Ni2CoTa (space group #123) by r²SCAN → formation energy -0.23 eV per atom
CaSrBa2 (space group #47) by r²SCAN → formation energy 0.01 eV per atom
LiAgPuF6 (space group P-31c) by r2SCAN+U → formation energy -3.06 eV per atom
Na2LiNpCl8 (space group P2/m) by r2SCAN+U → formation energy -1.82 eV per atom
TaCuK2S4 (space group #70) by r2SCAN+rVV10 → formation energy -1.24 eV per atom
IrRhZr2 (space group #6) by r²SCAN → formation energy -0.90 eV per atom
PaAc2NaSe6 (space group #146) by r2SCAN+rVV10 → formation energy -1.90 eV per atom
GaBaF5 (space group #15) by r²SCAN → formation energy -3.45 eV per atom
Ag6YCa5 (space group #65) by r²SCAN → formation energy -0.28 eV per atom
IrRuLaB2 (space group #119) by r²SCAN → formation energy -0.69 eV per atom
Bi2Pb3Po2S4 (space group #166) by r2SCAN+rVV10 → formation energy -0.48 eV per atom
half-Heusler PbNiTi by r²SCAN → formation energy -0.30 eV per atom
Ag5MnTe6 (space group C2/m) by r2SCAN+rVV10 → formation energy -0.11 eV per atom
OsLaO5 (space group #15) by r²SCAN → formation energy -2.01 eV per atom
TiLiRb2Cl6 (space group #12) by r2SCAN+U+rVV10 → formation energy -2.14 eV per atom
Ca3ScRh8 (space group R3m) by r²SCAN → formation energy -0.51 eV per atom
Rb2KTlI4 (space group P2/m) by r2SCAN+rVV10 → formation energy -1.45 eV per atom
Al5Au3Mg2 (space group #36) by r²SCAN → formation energy -0.39 eV per atom
CuMgSe2 (space group P3m1) by r²SCAN → formation energy -0.72 eV per atom
Ag3InHfTe4 (space group P-43m) by r2SCAN+rVV10 → formation energy -0.28 eV per atom
CdNi(TeO3)2 (space group P1) by r2SCAN+U → formation energy -1.18 eV per atom
Ti3CuSr4O12 (space group #229) by r²SCAN → formation energy -2.95 eV per atom
Fe5VP6O24 (space group #1) by r2SCAN+U → formation energy -2.23 eV per atom
Cu10ScSr (space group #47) by r²SCAN → formation energy -0.09 eV per atom